| crystal | symmetry | functional | net magnetization [μB/atom] |
|---|---|---|---|
| rhombohedral intermetallic NbMo4 | R-3m, #166 | DFT (r2SCAN) | 0.0 |